Computed values

crystal	symmetry	system	theory	remark	total magnetization of the cell [μB]	maximum spin magnetic moment on a single atom [μB]
Na2GeS3	P2_1/c, no. 14	Ga substituting for Ge, Ga doping level: 25%	TASK	-	0.940	0.241
BiAt	C2/m, no. 12	Te substituting for Bi (5-fold site), site fraction 1/12	rVV10	doubtful: the moment doesn't fit the electron count, so bands are partly filled on this k-mesh	0.750	0.249
LiSc2NbN4	Fmm2	neutral N vacancy (next to 2 Li, 2 Nb and 2 Sc), 32-atom cell	r²SCAN+D3(BJ)-ATM	-	1.014	0.038
Rb2NaInI4	P2/m, no. 10	Te substituting for I (next to 2 In, 1 Na and 3 Rb), site fraction 1/16	PBEsol	-	1	0.217